Simulation summary

Q: What does HSE06 give for interstitial Pd in cubic Y2O3 [Ia-3] (with the pure elements as reservoirs) (remark: a lower state may be missing; a hybrid suits this metal reservoir poorly; not checked against measurements)?
A: The formation energy (E$_F$ = E$_g$/2) is 3.37 eV, the lowest-formation-energy charge state at midgap is 1 e, the formation energy in the +4 charge state with the Fermi level at the valence band maximum is -3.31 eV, the formation energy in the +3 charge state with the Fermi level at the valence band maximum is -2.56 eV, the formation energy in the +2 charge state with the Fermi level at the valence band maximum is -1.49 eV and the formation energy in the +1 charge state with the Fermi level at the valence band maximum is 0.54 eV.

Task: estimate the HISS result for O vacancy near the amorphous HfO$_2$/amorphous In$_3$GaZn$_2$O$_8$ interface (interface 1, depth 2.0 Å into a-HfO$_2$, CN(Hf) = 2, CN(Zn) = 1) (remark: one site in one model; a metastable level in HSE06; the carrier is trapped on other atoms nearby; not converged with the cell's size; the same calculation in HSE06 missed its lab check).
Answer: E$_t$ − E$_v$ (+1/0), a-In$_3$GaZn$_2$O$_8$ 2.82 eV

Task: estimate the HSE06 + one-dimensional multiphonon theory result for interstitial C in monoclinic HfO2 [P21/c] (net spin 0 μB at charge +4 and 1 μB at charge +3, in a metastable form at charge +3) (remark: one charge is never the lowest (negative U); from an extrapolated curve; near or past the s-wave limit, so it only shows fast capture; such values missed their lab check badly, and real capture can be far faster).
Answer: direct multiphonon electron capture cross-section at 300 K, charge state +4 5.3e-13 cm², direct multiphonon electron capture cross-section at 150 K, charge state +4 1.1e-12 cm², direct multiphonon electron capture cross-section at 450 K, charge state +4 3.4e-13 cm², nonradiative electron capture coefficient at 300 K, direct multiphonon emission, for a center initially in charge state +4 5e-06 cm³/s and E$_a$ of the electron capture cross section around 300 K, defect initially in charge state +4 -0.03 eV

Task: estimate the ωB97X-D3(BJ) result for the reaction of TaCl$_5$ with SiHCl$_3$ to form Ta(SiCl$_3$)Cl$_4$ and HCl in the gas phase.
Answer: Ta–Si internuclear separation for the new bond in the first-listed product 2.56 Å, Mayer bond order (MBO) of the newly formed Ta–Si bond in the first product 0.85, Hirshfeld partial charge on the Ta atom of the first product 0.47 e, H-Cl bond length in the second product (bond formed by the reaction) 1.28 Å and MBO(H–Cl) for the new bond in the second product 0.99

Q: What does transition-state theory on r2SCAN+rVV10 give for the reaction [C2H5O]* + MoO2Cl2 → Cl* + [C2H5O]MoO2Cl at a full inhibitor layer of ethanol (bound by EtOH + OH* → C2H5O* + H2O; 3.4 per nm²), less one molecule per cell, on amorphous SiO2 with 4.1 OH per nm² (1.45 nm² cell, gas at 10 Pa) (remark: not checked against measurements; one patch of a glass that a learned potential made; the slab has a lower form; with estimated vibrations)?
A: The log10 of the prefactor of the reaction from the adsorbed state in s⁻¹ at 400 °C is 13.2 and the log10 of the rate constant from the adsorbed state in s⁻¹ at 400 °C is 3.7.

Q: What does HSE06-D3(BJ)//r2SCAN+rVV10 with a ωB97M-V cluster correction give for the etch step (*Si)2(*SiCl)SiCl + MeOH(g) → (*Si)2(*SiCl)Si(OCH3) + HCl(g) (MeOH replacing Cl) on Si(100)-(2×1), with one Cl on each dimer atom (1.18 nm² cell) (remark: not checked against measurements)?
A: The E$_{ads}$ = E(surface + reactant) − E(surface) − E(reactant) is -0.17 eV, the net energy change from isolated reactants to isolated products is 0.07 eV, the E(adsorbed products) − E(separated reactants) is 0.14 eV and the E$_{des}$ of the gaseous product is -0.07 eV.

Q: What does HSE06 on r2SCAN+rVV10 geometries give for monoclinic (P21/c) ZrO2 with Y on 12.5% of the cation sites and compensating vacancies on 3.12% of the O sites, with the dopants filling adjacent cation planes in turn, normal to the polar phase's a axis (Zr$_{28}$Y$_4$O$_{62}$ supercell, cell shape and volume relaxed to zero stress) (remark: not checked against measurements)?
A: The calculated energy band gap (counting any defect levels) is 5.17 eV.

Task: estimate the HISS result for a Hg dopant on a Ga site in indium gallium zinc oxide [#10] (ordered cation arrangement, net magnetization 1 μB (q = 0), 0 μB (q = -1)).
Answer: mass-weighted structural difference ΔQ = (Σ m$_i$ ΔR_i²)^½ between charge states 0 and -1 2.42 amu^½ Å and maximum displacement of any atom between the q = 0 and q = -1 geometries 0.18 Å